DFT results

Calculations on a Si substitutional on B (Si_B) (next to 4 N) in B5N4As (space group Imm2) (1 in 25) with r2SCAN yield a mean density of states in a window of roughly ±0.4 eV centred on E_F of 0.043 states/eV per atom.
With PBEsol, we obtain for a (010) film of Li2TlCl3 (about 8 Å thick (on the ordered crystal's own axes)) an EA of 2.94 eV.
Calculations on a (10-11)-oriented surface of Rh2ZnSn4 (space group R-3m) (3.7 Å film) with HSE06 yield a work function of 4.32 eV.
With PET-OMat-S (machine-learned potential), we obtain for a (100)-oriented surface of BaAu4As2 (space group C2/m) (8.0 Å film) a surface energy σ of 0.23 J/m2.